A surface Ga atom (bonded to 4 O, and to N of the adsorbate; 1.9 Å below the adsorbate-free surface's top heavy atom) beside intact adsorbed SiH(NMe2)3 on bare amorphous InGaZnO4 (coverage 0.86 per nm²) was studied in r2SCAN+rVV10 (remark: one small patch, and a learned potential made the glass; at best metastable, as a reacted form is lower; a bond of the surface opens), where its minimum Ga–O bond length equals 1.81 angstrom, its longest Ga–O bond length equals 2.22 angstrom and its gallium–nitrogen bond distance to the adsorbate equals 1.97 angstrom.